Calculated properties

| crystal | space group | system | method | remark | result | lab value |
|---|---|---|---|---|---|---|
| CdAl4P4S | R3m | - | r²SCAN+D4 | - | computed band gap 2.06 eV | - |
| RbK2P | Fm-3m | - | r²SCAN | - | cell volume per atom 31.9 Å3/atom | - |
| MgZn2S3 | P31m | - | AM05 | - | cell volume per atom 20.5 Å3/atom | - |
| Ti6NiAs2 | P-62m | - | PET-OMat-S (machine-learned potential) | without LO-TO splitting | highest phonon wavenumber at q = 0 (without LO–TO splitting) 296 1/cm | - |
| AlGe2Sb | I-42d | -0.8% equibiaxial strain in (001) | HISS | - | cell volume per atom 25.8 Å3/atom | - |
| LuTiAl6 | P4/mmm | - | PBEsol+SOC | - | average DOS within approximately ±0.2 eV of the Fermi level 0.359 states/eV per atom | - |
| Ba5AsP7 | Cm | - | r²SCAN+D4 | - | computed smallest direct gap 1.299 eV | - |
| Mg2CaBN3 | P63/mmc | (0001) biaxial strain, ε∥ = -1.5%, ε⊥ = 0 | r²SCAN | without LO-TO splitting | highest phonon wavenumber at q = 0 (without LO–TO splitting) 1802 1/cm | - |
| CdMnSn | P4/nmm | - | DFT-LDA | not the ground state | average DOS within approximately ±0.4 eV of the Fermi level 0.794 states/eV per atom; largest on-site spin moment 3.231 μ_B | - |
| Li4OI2 | I4/mmm | - | GGA-PBEsol | - | computed smallest direct gap 4.414 eV | - |
| Ti2GeO | R3m | - | r²SCAN | - | average DOS within approximately ±0.2 eV of the Fermi level 0.561 states/eV per atom; mean magnitude of the group velocity on the Fermi surface 2.845 10⁵ m/s | - |
| NiAu | P4/nmm | at 2 GPa | LDA+SOC | - | magnetization M 0.22 μB/atom | - |
| orthorhombic bismuth metasilicate | Cmc21 | +2.4% [001]/[010] shear strain | DFT-LDA | - | computed smallest direct gap 2.699 eV | - |
| half-Heusler TiPtGe | - | +1.5% equibiaxial strain in (110) | r²SCAN | - | ε(0) 23.1 | - |
| CaCu2InS4 | I-42m | - | PET-MAD-S 1.6 (machine-learned potential) | - | cell volume per atom 20.3 Å3/atom | - |
| lithium monosilicide (LiSi) | P3m1 | - | r²SCAN+D3(BJ) | - | volumetric mass density 1.749 g/cm^3; mean distance to the closest neighbouring atom 2.465 Å; cell parameter a 3.780 Å; unit cell dimension c 5.374 Å; mean radius of the first coordination shell around the lithium site 2.588 Å | LiSi (I41/a): density = 1.852 g/cm³ |
| TaCo2In | Fm-3m | - | HSE12s | - | magnetization M 0.72 μB/atom | - |
| RbSrCO3F | P-6m2 | (10-10) biaxial strain, ε∥ = +2%, ε⊥ = 0 | r²SCAN | without LO-TO splitting | highest phonon wavenumber at q = 0 (without LO–TO splitting) 1441 1/cm | - |
| VNbMo4 | P-3m1 | - | OFR2 | doubtful | average DOS within approximately ±0.2 eV of the Fermi level 0.508 states/eV per atom | - |
| ordered AlSCl0.5Br0.5 | Cm | - | HISS | - | computed smallest direct gap 5.031 eV | - |
| Ti2W | P-3m1 | - | r²SCAN | - | resistivity–mean free path product in the basal plane 9.488 10⁻¹⁶ Ω m²; ρ0 × λ (∥ c) 4.709 10⁻¹⁶ Ω m² | - |
| Zn6SSe2Te3 | Pm | - | GGA-PBEsol | - | harmonic average of the effective mass of holes over crystal directions 0.208 m0; Hill shear modulus 26.78 GPa; polycrystalline Young's modulus (Hill) 69.61 GPa; Poisson's ratio (Voigt–Reuss–Hill average) 0.300; polycrystalline longitudinal elastic wave velocity vl 4.139 km s⁻¹; polycrystalline shear wave velocity 2.213 km s⁻¹ | - |
| MgZn2SeTe2 | Imm2 | - | r²SCAN | - | ε∞ (isotropic average) 6.381; n∞ (orientational average) 2.526 | - |
| fluorite-type CoSi2 | Fm-3m | +2% biaxial strain in the (111) plane, other dimensions held | r²SCAN+rVV10 | - | average DOS within approximately ±0.2 eV of the Fermi level 0.338 states/eV per atom; mean magnitude of the group velocity on the Fermi surface 7.573 10⁵ m/s; direction-averaged ωp 6.395 eV; Drude ħω_p (ab-plane component) 6.377 eV; free-carrier plasma energy in the c direction 6.430 eV; ⟨ρλ⟩ (orientational average) 9.525 10⁻¹⁶ Ω m² | unstrained CoSi2 (Fm-3m): plasma energy = 5.8 eV (optical) |